Simulation summary

| Formula | Symmetry | Case | Functional | Remark | Result |
|---|---|---|---|---|---|
| GaAlP2 | No. 8 | - | r2SCAN | doubtful | electron effective mass 0.27 m_e |
| Sn2SSe3 | Pc | sheet, 2 layers | r2SCAN+D3(BJ) | doubtful | electron affinity 5.2 eV |
| α-LiAlO2 | R-3m | Pb substituting for Al, under +1% of biaxial strain in the (0001) plane ({111} on the underlying cubic axes), 1 in 13 | HSE06@PBE | - | computed gap between filled and empty levels 1.232 eV; net spin moment of the cell 1 μB; largest spin moment on one atom 0.255 μB |
| Al2Sc2ZnMgO8 | No. 44 | - | PBEsol | - | density 4.019 g/cm³; mean distance to the nearest neighbour 1.959 Å; lattice constant a 5.853 Å; lattice constant b 6.058 Å; lattice constant c 8.427 Å; mean distance from Al to its 6 nearest neighbours 1.950 Å |